Calculated properties

Compound; Case; Theory; Remark; Energy of the transition state less that on the clean surface, both relative to the gas [eV]
reaction TiCpCl3* → Ti(cyclo[CCHCHCHCH])Cl3* + H* on Al-terminated Al3Ti(110) precovered with 7.1 CH3 per nm²; A = 1.4 nm²; RPBE//rev-vdW-DF2; "the layer has a lower arrangement that the search missed; the search may have missed a lower arrangement of the layer; the layer is metastable; it binds differently on the clean surface"; 2.50
reaction Ru(chd)(CO)3* → Ru(cyclo[CH2CHCHCHCHCH])(CO)3* + H* on Ru(10-15) precovered with 5.9 O per nm²; 1.69 nm² cell, chd: 1,3-cyclohexadiene; r2SCAN+rVV10//rev-vdW-DF2; "the same calculation in rev-vdW-DF2 missed its lab check on clean surfaces' barriers; the layer rearranges into a higher form than its reference, and a lower one may exist; the search may have missed a lower arrangement of the layer; the clean surface was searched harder than the layer; it binds differently on the clean surface"; 2.25